First-principles data

compound & space group & system & method & work function [eV] \\
\hline
Au3SnBi3 & R-3 & (0001) surface, 11.3 Å film & DFT (r2SCAN) & 4.45 \\